Computed values

r2SCAN+D3(BJ) predicts that BiIn<sub>2</sub>GaTe<sub>6</sub> in Cm, No. 8 (remark: doubtful) has a harmonic mean of the directional hole effective masses of 0.554 mₑ.
AK13 predicts that Sn<sub>3</sub>O<sub>4</sub> in P2<sub>1</sub>/c, No. 14 (uniaxially strained by +1.5% along [001]) has a harmonic mean of the directional hole effective masses of 2.280 mₑ.
DFT (PBEsol) gives Ba<sub>2</sub>CoZnO<sub>2</sub>S<sub>2</sub> in P3m1, No. 156 (under biaxial strain of +1.2% in the (0001) plane) (remark: doubtful: the gap is so narrow that the bands may be inverted) a harmonic mean of the directional hole effective masses of 1.225 mₑ.
DFT-LDA predicts that GaSBr in Amm2, No. 38 has a harmonic mean of the directional hole effective masses of 0.818 mₑ.
r2SCAN+rVV10 gives CaSc<sub>2</sub>Te<sub>4</sub> in I422, No. 97 a harmonic mean of the directional hole effective masses of 0.654 mₑ.
DFT (PBEsol) gives RbYbSe2 in P63/mmc (remark: 4f levels left out) a harmonic mean of the directional hole effective masses of 0.468 mₑ, a G<sub>H</sub> of 25.19 GPa, an aggregate Young's modulus Y (VRH) of 62.69 GPa, an elastic stiffness constant C<sub>11</sub> of 74.80 GPa and an elastic stiffness constant C<sub>12</sub> of 25.28 GPa.
r2SCAN meta-GGA gives NiAs-type MgTe in P63/mmc (+1% uniaxial strain along [1-100], other dimensions held) a harmonic mean of the directional hole effective masses of 0.342 mₑ, an E<sub>strained</sub> − E<sub>unstrained</sub> of 0.679 meV/atom and a uniaxial stress (+ tensile, − compressive) of 0.831 GPa.
MS-PBEl gives Cd<sub>3</sub>ZnSe<sub>4</sub> in P-43m, No. 215 (keeping the Cd<sub>3</sub>ZnS<sub>4</sub> lattice) a harmonic mean of the directional hole effective masses of 0.246 mₑ.